r²SCAN+rVV10 predicts that germanium at the sulfur position (site 3 of 3) in hexagonal Ga2S3 (on 1 of 18 sublattice sites) has an energy of substitution of 2.36 eV. DFT (r2SCAN) gives lithium at the zinc position in Nb4ZnSnC2 (P-6m2) (on 1 of 4 sublattice sites) an energy of substitution of 1.07 eV. hybrid DFT (HSE06) predicts that titanium at the niobium position (6-fold site) in Nb3B2 (P4/mbm) (on 1 of 18 sublattice sites) has an energy of substitution of 0.31 eV. hybrid DFT (HSE06) gives sodium at the rubidium position (9-fold site) in RbBr4 (P1) (on 1 of 6 sublattice sites) an energy of substitution of 0.81 eV. hybrid DFT (HSE06) predicts that Co substituting for Si (next to 3 Ge and 1 Sn) in Si2GeSn (R-3m) (1 in 16) (remark: doubtful: it includes the strain energy of another functional's geometry) has an energy of substitution of 2.32 eV. hybrid DFT (HSE06) predicts that indium at the bismuth position in YbAgBi (P63mc) (on 1 of 12 sublattice sites) (remark: doubtful: it includes the strain energy of another functional's geometry) has an energy of substitution of 1.11 eV. SG4 predicts that silicon at the carbon position in Y2CN2O2 (P63/mmc) (on 1 of 6 sublattice sites) has an energy of substitution of 1.94 eV. MACE-MPA-0 (machine-learned potential) predicts that manganese at the gold position in BaLaAuTe3 (Cmcm) (on 1 of 6 sublattice sites) has an energy of substitution of 0.29 eV. hybrid DFT (HSE06) gives zirconium at the niobium position in B-Nb2O5 (on 1 of 8 sublattice sites) an energy of substitution of 0.64 eV. PET-MAD-S 1.6 (machine-learned potential) predicts that indium at the molybdenum position in MoAl5 (R-3c) (on 1 of 8 sublattice sites) has an energy of substitution of 3.37 eV. MACE-MPA-0+D3(BJ) (machine-learned potential) predicts that bromine at the oxygen position (3-fold site) in ordered Sn0.5Si0.5O2 (Cmmm) (on 1 of 16 sublattice sites) has an energy of substitution of 5.34 eV. DFT (r2SCAN) predicts that tin at the silicon position (site 5 of 8) in Ge3Si8C (P3m1) (on 1 of 32 sublattice sites) has an energy of substitution of 0.95 eV.